Calculated properties

an O vacancy with added F near the interface of amorphous SiO2 on amorphous InGaZnO4, 0.3 Å into the amorphous SiO2 from interface 1; r2SCAN (remark: one site in one model; not checked against measurements); F binding energy at fixed charge state q = +1 (free-atom reference, positive = bound): 6.71 eV
nitrogen substituting for oxygen together with added fluorine near the amorphous Al₂O₃/amorphous InGaZnO₄ interface, a-InGaZnO₄ side of interface 1, d = 0.2 Å; HSE06 (remark: one site in one model; not checked against measurements); F binding energy at fixed charge state q = 0 (free-atom reference, positive = bound): 2.67 eV; F binding energy at fixed charge state q = -1 (free-atom reference, positive = bound): 2.26 eV